Tl2CO3 (C2/m): theory against experiment

Static dielectric constant
- experiment: 17 (at 75 cm wavelength (400 MHz))
- calculated, r2SCAN and r2SCAN+rVV10: 16

Density
- experiment: 7.16 g/cm³
- experiment: 7.11 g/cm³ (monoclinic, 298 K)
- experiment: 7.2 g/cm³
- experiment: 7.164 g/cm³ (monoclinic)
- calculated, r2SCAN: 7.153 g/cm³
- calculated, r2SCAN+rVV10: 7.6 g/cm³

Formation energy
- experiment: -699.6 kJ/mol, or -1.208 eV/atom (formation enthalpy, 298.15 K)
- experiment: -700 kJ/mol, or -1.209 eV/atom (formation enthalpy, 298 K)
- experiment: -699 kJ/mol, or -1.21 eV/atom (formation enthalpy, monoclinic, 298 K)
- calculated, PBEsol: -1.155 eV/atom
- calculated, the learned potential PET-MAD, at its own relaxed structure and not DFT's: -1.232 eV/atom
- calculated, r2SCAN+rVV10: -1.243 eV/atom
- calculated, r2SCAN: -1.245 eV/atom
- calculated, HSE06: -1.161 eV/atom
- calculated, SevenNet-l3i5 (machine-learned potential): -1.17 eV/atom